{"compound": "InZnBa4", "space_group": "P4/mmm, No. 123", "method": "GGA-PBEsol", "remark": "without LO-TO splitting", "highest Γ-point phonon frequency [cm-1]": 101}
{"compound": "BiNa2CsBr6", "space_group": "R3, No. 146", "method": "r2SCAN meta-GGA", "volume [A^3/atom]": 35.5}
{"compound": "AlCaSr2N3", "space_group": "P4/mmm, No. 123", "method": "HSE06 hybrid DFT", "remark": "doubtful: it includes the strain energy of another functional's geometry", "formation energy from the elements [eV/atom]": -0.64}
{"compound": "AlYO3", "space_group": "R32, No. 155", "method": "r2SCAN meta-GGA", "wavenumber of the lowest-lying optical phonon at the Brillouin zone centre (negative if imaginary) [cm-1]": 124.5, "lattice thermal conductivity (κ_xx + κ_yy + κ_zz)/3 at room temperature [W/(m·K)]": 3.282, "phonon thermal conductivity perpendicular to the c-axis at room temperature [W/(m·K)]": 3.493, "lattice thermal conductivity κ_L along c at room temperature [W/(m·K)]": 2.860, "isotopically pure lattice thermal conductivity κ_pure at room temperature, averaged over x, y and z [W/(m·K)]": 3.282, "measured": "AlYO3 (orthorhombic, Pnma): thermal conductivity = 11 W/(m K) (single crystal, 300 K, undoped), thermal conductivity = 11 W/(m K)"}
{"compound": "K2AuBr2Cl2", "space_group": "Cmmm", "method": "optB88-vdW", "remark": "doubtful: it includes the strain energy of another functional's geometry", "energy relative to the composition-weighted average of K2AuBr4 and K2AuCl4 in their P4/mmm forms [meV/atom]": -1.530}
{"compound": "ordered CsMgAuSe0.5S1.5", "space_group": "Cm, No. 8", "method": "r2SCAN meta-GGA", "static dielectric constant κ": 9.1}
{"compound": "half-Heusler PtHfGe", "space_group": "F-43m, No. 216", "system": "uniaxial strain ∥ [001]: +3.6%", "method": "GGA-PBEsol", "strain energy E_s [meV/atom]": 9.139, "uniaxial tensile stress (negative in compression) [GPa]": 4.336}
{"compound": "LaBa3", "space_group": "Pmm2, No. 25", "method": "GGA-PBEsol", "volumetric mass density [g/cm^3]": 4.687, "average nearest-neighbor distance [angstrom]": 4.005, "a [angstrom]": 4.033, "lattice parameter b [angstrom]": 6.623, "c-axis length [angstrom]": 7.306, "avg. NN distance at the La site (12 neighbors) [angstrom]": 4.090}
{"compound": "Al3CuSc2", "space_group": "R-3m, No. 166", "method": "MACE-MPA-0 (machine-learned potential)", "volume [A^3/atom]": 17.3}
{"compound": "K2ZnO2", "space_group": "I4/mmm", "method": "mBJ", "remark": "doubtful", "hole effective mass m_h* harmonically averaged over directions [m0]": 3.304}
{"compound": "Li2RbSbBr6", "space_group": "R-3, No. 148", "system": "biaxially strained by +1.6% in the (0001) plane", "method": "PET-MAD-S 1.6 (machine-learned potential)", "wavenumber of the lowest-lying optical phonon at the Brillouin zone centre (negative if imaginary) [cm-1]": 36.35}
{"compound": "GaGe", "space_group": "P4/nmm, No. 129", "method": "r2SCAN meta-GGA", "theoretical E_g [eV]": 0.00}